LiTl2GaF6 in P-3m1, neutral Li interstitial, 30-atom cell, from the pure elements; r2SCAN-L (remark: doubtful: it includes the strain energy of another functional's geometry); defect formation energy: 0.5 eV